Simulation summary

r²SCAN run on RuIn3 in P42/mnm, +1.2% biaxial strain in the (001) plane finished: out-of-plane strain ε_⊥ for the (001) orientation = -1.357 %
PBE run on Pb2TiMnO6 in P4/mmm, (001) in-plane biaxial strain of -1% finished: out-of-plane strain ε_⊥ for the (001) orientation = 0.876 %
PBEsol run on barium indium niobate in P4/mmm, (001) in-plane biaxial strain of +2% finished: out-of-plane strain ε_⊥ for the (001) orientation = -1.293 %
PBEsol run on GeSiO4 in I4_1md, (001) in-plane biaxial strain of +1% finished: out-of-plane strain ε_⊥ for the (001) orientation = -0.541 %
PBE run on In3GaAs2Sb2 in P-4m2, (001) in-plane biaxial strain of +0.75% finished: out-of-plane strain ε_⊥ for the (001) orientation = -0.747 %
PBEsol run on SrPbTi2O6 in I-42m, (001) in-plane biaxial strain of +0.5% finished: out-of-plane strain ε_⊥ for the (001) orientation = -0.387 %
PBE run on PbCd2F6 in I4/mmm, (001) in-plane biaxial strain of +3% finished: out-of-plane strain ε_⊥ for the (001) orientation = -2.103 %
r²SCAN run on TiW4Ru5 in P4/mmm, +2.4% biaxial strain in the (001) plane finished: out-of-plane strain ε_⊥ for the (001) orientation = -2.488 %
PBEsol run on Hf4CN in I-4m2, -1.5% biaxial strain in the (001) plane finished: out-of-plane strain ε_⊥ for the (001) orientation = 0.991 %
LDA run on KLaTi2O6 in P4/mmm, (001) in-plane biaxial strain of +1% finished: out-of-plane strain ε_⊥ for the (001) orientation = -0.702 %
PBE run on pre-perovskite lead titanate in I4/m, (001) in-plane biaxial strain of -3% finished: out-of-plane strain ε_⊥ for the (001) orientation = 1.617 %
PBEsol run on Cs2LiAsI6 in P4/mmm, (001) in-plane biaxial strain of +2% finished: out-of-plane strain ε_⊥ for the (001) orientation = -1.523 %
PBE run on HZO in P-4m2, (001) in-plane biaxial strain of -1.5% finished: out-of-plane strain ε_⊥ for the (001) orientation = 0.702 %
PBE run on beta-molybdenum digermanide, (001) in-plane biaxial strain of -0.5% finished: out-of-plane strain ε_⊥ for the (001) orientation = 0.244 %
PBEsol run on Hf5Co4Ni in P4/mmm, (001) in-plane biaxial strain of +1% finished: out-of-plane strain ε_⊥ for the (001) orientation = -0.944 %
PBE run on Sr2HfRuO6 in P4/mcc, (001) in-plane biaxial strain of +2.4% finished: out-of-plane strain ε_⊥ for the (001) orientation = -1.227 %
r²SCAN run on WMoO6 in P4cc, (001) in-plane biaxial strain of -2.25% finished: out-of-plane strain ε_⊥ for the (001) orientation = 1.402 %
LDA run on Ta3Mo in P4/mmm, (001) in-plane biaxial strain of -1.5% finished: out-of-plane strain ε_⊥ for the (001) orientation = 1.579 %
r²SCAN run on chalcopyrite zinc germanium arsenide in I-42d, (001) in-plane biaxial strain of +1.5% finished: out-of-plane strain ε_⊥ for the (001) orientation = -1.402 %
LDA run on C11b NbSi2 in I4/mmm, +0.5% biaxial strain in the (001) plane finished: out-of-plane strain ε_⊥ for the (001) orientation = -0.242 %
PBEsol run on ZrCuPb2 in P4/nmm, (001) in-plane biaxial strain of +1.2% finished: out-of-plane strain ε_⊥ for the (001) orientation = -1.121 %
PBE run on LiAg2Al in P4/mmm, (001) in-plane biaxial strain of +1% finished: out-of-plane strain ε_⊥ for the (001) orientation = -0.747 %
PBE run on Rb3TiF7 in P4/mbm, (001) in-plane biaxial strain of +1% finished: out-of-plane strain ε_⊥ for the (001) orientation = -0.805 %
PBEsol run on Fe13Mn3 in P4/mmm, (001) in-plane biaxial strain of -0.75% finished: out-of-plane strain ε_⊥ for the (001) orientation = 0.878 %